First-principles data

Within r2SCAN, B2PAs (space group I-42d) (-0.8% uniaxial strain along [001]) is found to have a calculated band gap E_g of 1.22 eV.
Within HSE06, a nanosheet of ordered Hf0.25Zr0.25Ti0.5Se2 (uniaxial strain ε_yy = +1%, y in-plane and ⊥ shortest lattice vector) is found to have a calculated band gap E_g of 0.64 eV.
ScGe2BiTe5 (space group P3m1) (-2% biaxial strain in the (0001) plane) was studied in B1WC, where its calculated band gap E_g equals 1.05 eV.
Within DD-RSH-CAM, C30H32N2O2 (space group P-1, triclinic) is found to have a calculated band gap E_g of 2.23 eV.